At the LDA (VWN) level, SrAl₄ in I4/mmm shows an average DOS within approximately ±0.4 eV of the Fermi level of 0.297 states/eV per atom. At the LDA level, a neutral N vacancy (site 3 of 8) in GeSi5N8 in Pm (28-atom cell) (remark: doubtful) shows a theoretical max. energy gap near EF of 1.088 eV.